Relaxed structures from a DFT study of Co substituting for Al at the Σ3 (112)[1-10] symmetric tilt grain boundary in L12 Al3Sc

They can include metastable forms and reference structures, such as a clean host or a free molecule. Learned potentials proposed many of the starting structures, and made any amorphous part.

A periodic cell (Al179CoSc60, net moment 1.2 μB), relaxed in r2SCAN with the first 40 atoms held:
240
Lattice="11.5587 7.0782 0 -11.5587 7.0782 0 0 0 25.6101" pbc="T T T"
Sc 0 2.244 0.125
Sc 0 9.322 0.125
Al -7.167 4.613 0.354
Al -4.392 4.613 0.354
Al 4.392 4.613 0.354
Al 7.167 4.613 0.354
Al -1.486 4.699 0.416
Al 1.485 4.699 0.416
Al -1.486 11.777 0.416
Al 1.485 11.777 0.416
Sc -2.957 2.21 0.86
Sc 2.957 2.21 0.86
Al -5.78 9.195 0.866
Al 5.779 9.195 0.866
Sc -2.957 9.288 0.86
Sc 2.957 9.288 0.86
Al -10.169 7.025 1.826
Al -1.39 7.025 1.826
Al 1.39 7.025 1.826
Al 10.169 7.025 1.826
Al -7.186 6.944 1.862
Al -4.374 6.944 1.862
Al 4.373 6.943 1.862
Al 7.185 6.943 1.862
Al -5.78 4.835 23.697
Sc -2.883 4.805 23.654
Sc 2.883 4.805 23.654
Al 5.779 4.835 23.697
Sc -2.883 11.883 23.654
Sc 2.883 11.883 23.654
Al 0 4.733 23.753
Al 0 11.811 23.753
Al -9.997 7.127 24.718
Al -1.562 7.127 24.718
Al 1.562 7.127 24.718
Al 9.997 7.127 24.718
Al -7.208 7.172 24.718
Al -4.351 7.172 24.718
Al 4.351 7.172 24.718
Al 7.208 7.172 24.718
Al -2.901 4.572 2.748
Al 2.901 4.567 2.746
Al -2.9 11.648 2.745
Al 2.902 11.647 2.745
Sc -5.78 4.56 2.779
Sc -0.001 4.614 2.779
Sc 5.779 4.56 2.78
Sc 0.003 11.691 2.776
Al -1.424 2.219 3.412
Al 1.422 2.22 3.413
Al -1.422 9.294 3.409
Al 1.425 9.296 3.413
Al -7.225 9.276 3.47
Al -4.336 9.276 3.472
Al 4.336 9.275 3.471
Al 7.223 9.279 3.472
Al 5.779 6.962 4.35
Sc -8.675 6.963 4.357
Al -5.781 6.957 4.356
Sc -2.885 6.967 4.366
Al 0 6.977 4.354
Sc 2.884 6.959 4.359
Sc 8.677 6.963 4.358
Al 0.001 14.059 4.351
Al -7.225 4.609 5.232
Al -4.333 4.611 5.234
Al -1.445 4.619 5.229
Al 1.443 4.614 5.224
Al 4.335 4.603 5.233
Al 7.221 4.607 5.232
Al -1.439 11.694 5.215
Al 1.446 11.695 5.225
Al -2.884 2.253 5.987
Sc -0.004 2.25 5.982
Al 2.881 2.251 5.99
Sc -5.78 9.31 5.999
Al -2.884 9.327 5.993
Sc 0 9.329 5.975
Al 2.881 9.329 5.987
Sc 5.778 9.311 6
Al 7.234 6.949 6.849
Al 4.329 6.943 6.856
Al -10.117 6.964 6.874
Al -7.23 6.951 6.867
Al -4.33 6.957 6.873
Al -1.436 6.959 6.877
Al 1.439 6.957 6.871
Al 10.121 6.962 6.874
Sc -2.871 11.677 7.729
Al -5.782 4.592 7.763
Sc -2.899 4.605 7.779
Al -0.001 4.61 7.758
Sc 2.896 4.604 7.765
Al 5.804 4.567 7.821
Al 0.006 11.688 7.759
Sc 2.894 11.685 7.77
Al -1.435 2.236 8.486
Al 1.435 2.242 8.485
Al -7.232 9.292 8.464
Al -1.428 9.314 8.478
Al 1.437 9.314 8.474
Al 4.326 9.3 8.47
Al 7.228 9.285 8.47
Al -4.339 9.359 8.503
Sc 5.767 6.96 9.31
Al 2.904 6.944 9.388
Al 8.617 6.883 9.395
Al -8.654 6.959 9.389
Sc -5.779 6.963 9.35
Al -2.907 6.967 9.396
Sc 0.003 6.978 9.411
Sc -0.01 14.055 9.413
Co 7.209 4.604 10.098
Al -1.501 4.687 10.39
Al 1.517 4.701 10.381
Al -1.62 11.811 10.408
Al 1.494 11.779 10.37
Al -7.195 4.66 10.495
Al -4.359 4.657 10.512
Al 4.482 4.67 10.467
Sc -2.898 2.23 10.846
Sc 2.902 2.29 10.847
Sc 2.881 9.349 10.848
Al 0.001 2.345 10.945
Al 5.782 9.286 10.901
Sc -2.891 9.384 10.857
Al -0.009 9.449 10.937
Al -5.728 9.458 10.855
Al 7.187 6.636 11.774
Al -9.999 7.036 11.908
Al -7.201 7.008 11.912
Al -4.357 7.002 11.913
Al -1.558 7.036 11.914
Al 1.553 7.036 11.917
Al 4.346 6.983 11.913
Al 9.985 7.029 11.932
Sc 0.006 4.832 12.928
Sc 0.002 11.912 12.912
Al 7.162 9.524 13.145
Al -7.152 9.551 13.149
Al -1.488 2.374 13.213
Al 1.491 2.381 13.215
Al -4.384 9.531 13.171
Al -1.475 9.457 13.223
Al 1.485 9.458 13.219
Al 4.392 9.541 13.155
Sc -2.955 4.87 13.659
Sc 2.958 4.866 13.669
Al 5.787 4.942 13.67
Al -5.775 4.961 13.651
Sc -2.936 11.925 13.708
Sc 2.958 11.947 13.666
Al -10.169 7.132 14.624
Al -1.386 7.134 14.63
Al 1.391 7.132 14.632
Al 10.175 7.131 14.635
Al 7.194 7.202 14.619
Al -7.179 7.215 14.658
Al -4.369 7.211 14.665
Al 4.38 7.209 14.66
Al -2.899 2.506 15.541
Al 2.904 2.508 15.546
Al 2.905 9.585 15.546
Sc 0 2.465 15.578
Sc 0.004 9.544 15.585
Sc -5.777 9.597 15.584
Al -2.895 9.578 15.558
Sc 5.787 9.588 15.572
Al -1.423 4.859 16.214
Al 1.425 4.86 16.213
Al -1.419 11.934 16.229
Al 1.429 11.939 16.214
Al -7.215 4.877 16.271
Al -4.333 4.875 16.273
Al 4.336 4.878 16.28
Al 7.223 4.878 16.28
Al 5.785 7.192 17.15
Al 0.003 0.098 17.155
Sc -8.671 7.192 17.159
Al -5.775 7.195 17.159
Sc -2.882 7.19 17.164
Al 0.002 7.175 17.155
Sc 2.886 7.193 17.162
Sc 8.675 7.192 17.154
Al -1.445 2.459 18.024
Al 1.445 2.458 18.025
Al -7.226 9.547 18.032
Al -4.331 9.547 18.035
Al -1.442 9.535 18.031
Al 1.448 9.536 18.028
Al 4.337 9.546 18.028
Al 7.227 9.546 18.028
Sc -5.777 4.843 18.803
Al -2.88 4.825 18.792
Sc 0.002 4.823 18.781
Al 2.882 4.827 18.792
Sc 5.78 4.843 18.806
Al -2.879 11.904 18.794
Sc 0.005 11.901 18.783
Al 2.885 11.906 18.79
Al -10.118 7.192 19.673
Al -7.23 7.205 19.664
Al -4.326 7.205 19.665
Al -1.438 7.192 19.675
Al 1.44 7.191 19.674
Al 4.33 7.206 19.662
Al 7.233 7.205 19.662
Al 10.12 7.193 19.671
Sc -2.893 2.471 20.568
Al 0 2.462 20.552
Sc 2.893 2.471 20.569
Sc -2.893 9.549 20.572
Al 0.001 9.54 20.555
Sc 2.895 9.549 20.569
Al -5.778 9.567 20.558
Al 5.781 9.568 20.555
Al -1.431 4.835 21.284
Al 1.432 4.836 21.283
Al -7.227 4.861 21.277
Al -4.328 4.86 21.276
Al 4.33 4.862 21.278
Al 7.231 4.861 21.276
Al -1.431 11.915 21.284
Al 1.433 11.915 21.283
Sc -5.778 7.209 22.142
Sc 5.781 7.209 22.14
Sc 0 0.099 22.21
Al -8.655 7.204 22.19
Al -2.902 7.204 22.19
Sc 0.001 7.177 22.212
Al 2.904 7.204 22.19
Al 8.657 7.204 22.188
Al -1.493 2.384 23.178
Al 1.493 2.384 23.178
Al -1.494 9.462 23.18
Al 1.494 9.462 23.179
Al -7.201 9.495 23.289
Al -4.36 9.496 23.288
Al 4.359 9.495 23.29
Al 7.199 9.496 23.286
